formula & space group & theory & cohesion energy [eV per atom] & experiment \\
\hline
SrS & Pm$\bar{3}$m & AFQMC & 4.511 & SrS (Fm-3m): cohesive energy 4.65 eV per atom (from formation heats) \\
CaH$_{2}$Se$_{2}$ & P$\bar{3}$m1 & AFQMC & 3.225 & - \\
tetragonal CHN & I4mm & AFQMC & 4.651 & - \\